Simulation summary

Compound & Case & Functional & Remark & ¹⁷O QCC (C_Q) [MHz] \\
\hline
InGaZnO$_{4}$ in the amorphous state & O atom (bonded to 2 In and 1 Ga; 3.02 Å from the defect) at an O vacancy holding one H (charge -1; as H on metal; the missing O was bonded to 2 Ga and 1 Zn; nearest metals Ga at 1.6 Å, Zn at 1.6 Å, Ga at 1.9 Å, Zn at 3.6 Å and Ga at 3.8 Å) & LAK on r2SCAN geometries & such values missed their lab check; a learned potential made the glass; metals trap two of the electrons, and in HSE06 such forms are almost never as stable as charge +1; includes a lasting rearrangement of the glass & 3.92 \\